According to r²SCAN+rVV10, the reaction CH3Cl(g) → CH3* + Cl* (dissociative adsorption) at two neighbouring atoms of a step's edge (bare C and bare C) on H-covered 4H-SiC(0001) with bilayer steps, apart from the reacting sites (surface cell area 2.62 nm²) has a zero-point vibrational contribution to the activation energy out of the adsorbed precursor state of -0.06 eV, a ZPE correction to the transition state energy, referenced to the separated reactants of -0.04 eV, a change in zero-point energy on adsorption, before reaction of 0.02 eV and a change in zero-point energy from the separated reactants to the product of 0.11 eV. At the r²SCAN+rVV10 level, the reaction Co(CO)3(NO) → Co(CO)2(NO)* + CO (neutral ligand's displacement) on SiO2(101) surface (α-cristobalite) bearing 4.9 OH/nm² as single silanols (surface cell area 1.63 nm²) shows a zero-point vibrational contribution to the activation energy out of the adsorbed precursor state of -0.07 eV, a ZPE correction to the transition state energy, referenced to the separated reactants of -0.05 eV, a change in zero-point energy on adsorption, before reaction of 0.02 eV and a ZPE(separated products) − ZPE(separated reactants) of -0.06 eV. At the r²SCAN+rVV10 level, the etch step (*Si)(*SiF)2SiF + NH3(g) → (*Si)(*SiF)2Si(NH2) + HF(g) (NH3 replacing F) on Si(110), with one F on each top Si atom (1.25 nm² cell) shows a barrier ZPE correction (referenced to the adsorbed initial state) of -0.01 eV, a zero-point energy correction to the TS energy with respect to the isolated reactants of 0.12 eV, a change in zero-point energy upon adsorption, before reaction of 0.13 eV and a ΔE_ZPE (separated reactants → separated products) of -0.04 eV. At the r²SCAN+rVV10 level, the reaction N-H* + Si(OMe)4 → N-Si(OMe)3* + MeOH (first ligand exchange) on β-Si3N4(0001) with 6.0 NH2 and 6.0 NH per nm² (1.50 nm² cell) shows a ZPVE correction to ΔE‡ referenced to the adsorbed reactants of -0.12 eV, a ZPE correction to the TS energy (relative to separated reactants) of -0.11 eV, a ZPE contribution to the adsorption energy of the intact reactant of 0.01 eV and a ZPE contribution to ΔE_rxn (separated products relative to separated reactants) of -0.05 eV. According to r²SCAN+rVV10, the etch step (*Ge)2(*GeBr)GeBr + H2O(g) → (*Ge)2GeBr(OH) + *GeHBr (H2O breaking the Ge-Ge dimer bond) on germanium (100) surface in the 2×1 reconstruction with one bromine atom at each end of every dimer (1.28 nm² supercell) has a barrier ZPE correction (referenced to the adsorbed initial state) of -0.14 eV, a zero-point energy correction to the TS energy with respect to the isolated reactants of -0.07 eV, a change in zero-point energy upon adsorption, before reaction of 0.07 eV and a ΔZPE_rxn (separated reactants → product) of -0.01 eV. According to r²SCAN+rVV10, the reaction O-AlMeCl* + O3 → O-AlCl(CH2-OOOH)* (oxidant's insertion; following O-H* + AlMe2Cl → O-AlMeCl* + CH4; the grafted Al is bonded to one O and two OH of the surface) on hydroxylated alpha-Al2O3 (0001) surface with 15.3 bridging OH groups per square nanometre (surface cell area 1.37 nm²) has a zero-point vibrational contribution to the activation energy out of the adsorbed precursor state of -0.15 eV, a ZPE correction to the transition state energy, referenced to the separated reactants of -0.11 eV, a change in zero-point energy on adsorption, before reaction of 0.04 eV and a change in zero-point energy from the separated reactants to the product of 0.16 eV. At the r²SCAN+rVV10 level, the reaction H2 → H* + H* (dissociative adsorption) on bare GaN(10-10) (0.99 nm² cell) shows a zero-point vibrational contribution to the activation energy out of the adsorbed precursor state of 0.01 eV, a ZPE correction to the transition state energy, referenced to the separated reactants of 0.11 eV, a change in zero-point energy on adsorption, before reaction of 0.10 eV and a change in zero-point energy from the separated reactants to the product of 0.22 eV. At the r²SCAN+rVV10 level, the etch step *PH2 + *PH → *P + PH3(g) (PH3 forming from PH2 and a neighbouring PH; once the site has reacted with 3 HCl) on bare GaP(110) (1.25 nm² cell) (remark: the initial surface may have a lower form) shows a ZPVE correction to the barrier height of -0.14 eV. At the r²SCAN+rVV10 level, the etch step (*Ge)(*GeF)(*Si)SiF → the surface without it + SiF2(g) (SiF2 leaving, with its neighbour's F; once the site has reacted with 1 F2) on bare Si0.5Ge0.5(100) in the p(2×2) buckled-dimer reconstruction (1.22 nm² supercell) (remark: it's only for a move to another site; one random arrangement of the alloy; the saddle may be that of another motion) shows a ZPVE correction to the barrier height of -0.08 eV.